Calculated properties

## CaMgYZn (F4̄3m, No. 216)
PBEsol results
lowest optical phonon at the zone centre (negative if imaginary): 95.00 cm⁻¹

## Ta₃Ru (P4/mmm, No. 123), Fe_Ru, sublattice concentration 1/8
PBEsol results
lattice constant a: 3.180 Å
lattice constant c: 6.484 Å
mean distance from the doped site to its 8 nearest neighbours: 2.720 Å
change in volume per atom: -0.479 %

## antifluorite Mg₂C, Pb_Mg, sublattice concentration 1/32
LDA results
largest spin moment on one atom: 0.000 μB

## GdCdGa (P31m, No. 157)
PBEsol results
density of states within about 0.4 eV of the Fermi level: 0.740 states/eV per atom
spin polarisation near the Fermi level: -55.88 %
largest spin moment on one atom: 7.003 μB

## In4SbTe3 (I4/mmm), Se substituting for Te (site 2 of 2), 1 in 12
HSE06 results
density of states within about 0.4 eV of the Fermi level: 0.306 states/eV per atom

## VPdS2 (P-6m2), (11-20) surface, 7.7 Å film
PBEsol results
work function: 4.59 eV

## CuGe₂As₃ (Imm2, No. 44)
r2SCAN results
lattice constant a: 3.970 Å
lattice constant b: 11.83 Å
lattice constant c: 5.621 Å
density: 5.453 g/cm³
mean distance to the nearest neighbour: 2.376 Å
shortest distance between two atoms: 2.338 Å

## Mg2ZnS2Se (Cmc21), (100) surface, 17.9 Å film
HSE06 results
electron affinity: 2.79 eV